Calculated properties

formula; functional; remark; result
the reaction Zn(C2H5)2F* + MoO2F* → MoO2(C2H5)F* + Zn(C2H5)F* on Mo(110); harmonic transition-state theory on RPBE//rev-vdW-DF2; "a bond is so stretched that an adsorbate may be little more than its pieces; the barrier may be far too high, as the path may not begin at the reactant's lowest pose; only an estimate, as no saddle converged"; "log10 of the forward reaction rate per site in s⁻¹ at unit coverages and 200 °C 2.3; log10 of the forward reaction rate per site in s⁻¹ at unit coverages and 300 °C 4.2; log10 of the forward reaction rate per site in s⁻¹ at unit coverages and 400 °C 5.6"
the reaction CCHCCHC* → CCHC* + CHC* on Ru(0001); harmonic transition-state theory on optB88-vdW//rev-vdW-DF2; the same calculation in rev-vdW-DF2 missed its lab check on barriers; "log10 k_fwd (s⁻¹) at 200 °C 1.4; log10 k_fwd (s⁻¹) at 300 °C 3.5; log10 k_fwd (s⁻¹) at 400 °C 5.0; log10 k_b (s⁻¹ per site, unit coverages) at 300 °C 4.2"